Simulation summary

r2SCAN+rVV10 run on RbSn2CN3H6Br6 in R3 finished: net moment = 0.00 μB/atom
DFT-r2SCAN run on HgCu3Na7P4 in P1 finished: energy of formation = -0.42 eV/atom
DFT-r2SCAN run on SnVB2O6 in R-3 finished: shear modulus = 88 GPa, Young's modulus = 225 GPa
DFT-r2SCAN run on Al3AgK in I4mm finished: energy of formation = 0.05 eV/atom
DFT (LDA) run on Mo5N6 in P63/mcm finished: density = 8.45 g/cm³, energy above competing phases = -81 meV/atom, states at Fermi level = 0.09 per eV per atom
a learned potential, on slabs that it relaxed and DFT didn't run on SnLa4O4Cl2 in I4/mmm finished: mean surface energy of the equilibrium shape, from slabs that a learned potential relaxed and DFT didn't = 0.62 J/m², share of the equilibrium shape on its main form of face, from slabs that a learned potential relaxed and DFT didn't = 48 %, flatness of the equilibrium shape, from slabs that a learned potential relaxed and DFT didn't = 2.61, elongation of the equilibrium shape, from slabs that a learned potential relaxed and DFT didn't = 1, sphericity of the equilibrium shape, from slabs that a learned potential relaxed and DFT didn't = 0.80
DFT-r2SCAN run on Al5C3N in P63mc finished: shear modulus = 124 GPa, Young's modulus = 300 GPa
DFT-r2SCAN run on HfPt5Al2 in I4/mmm, (114) surface finished: surface energy = 1.61 J/m2
DFT-r2SCAN run on Sc2GeSe (10-17) surface in R-3m finished: work function = 4.30 eV
DFT-r2SCAN run on Zr2KN3 in P-3m1, elements: metals finished: energy of the cheapest swap of two unlike atoms = 5.51 eV
DFT-r2SCAN run on Ga4CuRh2 in R3m, point defect He_i (remark: in a cell of 21 atoms) finished: binding energy of one added He atom = -1.13 eV, volume that one added He atom takes up = 4.4 Å³
r2SCAN+rVV10 run on ScTbBr3 in Pbam finished: volume = 31.9 Å³/atom